First-principles data

## GaP, gallium-site rhenium
DFT (r2SCAN) results
distance from the Re atom to its nearest neighbour, P (charge -2): 2.26 Å
displacement of the Re atom from the lattice site (charge -2): 0.22 Å